Compound	Case	Functional	Remark	Shortest In-Cu distance from the solute [Å]	Shortest In-N distance from the solute [Å]	Shortest In-B distance from the solute [Å]	Bader charge of the In solute [e]	Hirshfeld magnetic moment of the In solute [μB]	Voronoi volume of the In solute [Å³]
In at the coherent Cu(111)/bilayer h-BN interface	lowest-energy site, one solute atom per 0.66 nm², 1:1 surface unit cell match, twist angle 0°, BN strain 0.7% and 0.7%	r2SCAN+rVV10	an idealized interface, with no sites tried inside the BN	2.60	2.92	3.25	0.38	0.00	15.8